Formula & Space group & System & Method & Result \\
\hline
Hf$_3$PtS$_8$ (hafnium platinum sulfide) & P2/m, #10 & isolated sheet, 1L & optB88-vdW & calculated lowest direct bandgap 1.434 eV \\
WPd$_4$Au intermetallic & Pmmm, #47 & Li$_{Pd}$ (next to 4 Au, 7 Pd and 1 W), 1 in every 24 substituted & r2SCAN & ΔE$_{sub}$ -0.52 eV \\
AlGa$_3$As$_2$Sb$_2$ & C2, #5 & Pb$_{Ga}$ (site 2 of 2), 1 in every 12 substituted & HSE06 & calculated widest band gap in the vicinity of the Fermi level 0.415 eV; calculated energy gap between occupied and unoccupied states 0.000 eV \\
MgPb2I6 & C2/m & sheet, 3 layers & HSE06+D3 & cleavage energy 0.12 J m-2 \\